[r2SCAN+U] K2CoPdF6 (P4/mmm): volume = 14 Å³ per atom
[r2SCAN+U] CaNiPt3O8 (R-3m): volume = 14 Å³ per atom